Computed values

Calculations on HfPt₂Cu (#59) with MACE-MPA-0 (machine-learned potential) yield an enthalpy of formation of -0.9 eV per atom.
Calculations on ordered Ta₂W₂.₅Mo₀.₅ (#123) with HSE06 hybrid DFT (remark: doubtful: it includes the strain energy of another functional's geometry) yield an enthalpy of formation of -0.1 eV per atom.
With optB88-vdW, we obtain for Sr₄IrO₆ (#167) (remark: doubtful: it includes the strain energy of another functional's geometry) an enthalpy of formation of -2.7 eV per atom.
With SCAN+rVV10, we obtain for Lu2TiO5 (Cmcm) (remark: doubtful: it includes the strain energy of another functional's geometry) an enthalpy of formation of -3.7 eV per atom.
With r2SCAN meta-GGA, we obtain for Pt12Sn3Pb (Im-3m) an enthalpy of formation of -0.3 eV per atom.
With r2SCAN meta-GGA, we obtain for Zr₅RuCo₄ (#123) an enthalpy of formation of -0.4 eV per atom.
With DFT (PBEsol), we obtain for Sr₃In₂As₄ (#12) an enthalpy of formation of -0.8 eV per atom.
With MACE-MPA-0 (machine-learned potential), we obtain for Cd2HgZnS4 (I-42m) an enthalpy of formation of -0.6 eV per atom.
Calculations on CeCu₂Si₂ (#139) with MACE-MPA-0 (machine-learned potential) yield an enthalpy of formation of -0.6 eV per atom.
With HSE06 hybrid DFT, we obtain for CaTaNO2 (I4/mcm) an enthalpy of formation of -2.4 eV per atom.
Calculations on B2 LaAg with r2SCAN meta-GGA yield an enthalpy of formation of -0.3 eV per atom.
With r2SCAN meta-GGA, we obtain for Ag₄Au₄Ga₂Sb (#12) an enthalpy of formation of 0.0 eV per atom.
Calculations on Ni₂MoGe₃ (#26) with HSE06 hybrid DFT (remark: doubtful: it includes the strain energy of another functional's geometry) yield an enthalpy of formation of -0.3 eV per atom.
Calculations on FeGaAl (#107) with DFT-LDA (remark: doubtful: it includes the strain energy of another functional's geometry) yield an enthalpy of formation of -0.3 eV per atom.
With PET-OMAD-S (machine-learned potential), we obtain for Ag₂CdGeSe₃Te (#8) an enthalpy of formation of -0.2 eV per atom.
With r2SCAN meta-GGA, we obtain for MnFe2Ni (I4/mmm) (remark: doubtful: it includes the strain energy of another functional's geometry) an enthalpy of formation of 0.1 eV per atom.
Calculations on Ti6CSb2 (Fm-3m) with r2SCAN+D3(BJ)+SOC (remark: doubtful: it includes the strain energy of another functional's geometry) yield an enthalpy of formation of -0.6 eV per atom.
With vdW-DF3-opt2, we obtain for Au₂In₃ (#164) an enthalpy of formation of -0.2 eV per atom.
Calculations on Fe₂Co₇Al₃ (#71) with PET-OMat-S (machine-learned potential) yield an enthalpy of formation of -0.3 eV per atom.
With optPBE-vdW, we obtain for LaYCu₄O₈ (#82) (remark: doubtful: it includes the strain energy of another functional's geometry) an enthalpy of formation of -1.9 eV per atom.
With DFT (PBEsol), we obtain for Sr₄Ni₂Pt₆Si₇Ge (#121) an enthalpy of formation of -0.9 eV per atom.
Calculations on a two-dimensional crystal of Ta₂NbMo₂S₁₀ (#8) (layer number N = 1) with MACE-MPA-0 (machine-learned potential) (remark: doubtful: it includes the strain energy of another functional's geometry) yield an enthalpy of formation of -1.0 eV per atom.
Calculations on Cu₃AgBi₂O₆ (#14) with DFT (PBEsol) yield an enthalpy of formation of -0.7 eV per atom.
Calculations on HfSn₇B₄N₄ (#8) with DFT (PBEsol) yield an enthalpy of formation of 0.2 eV per atom.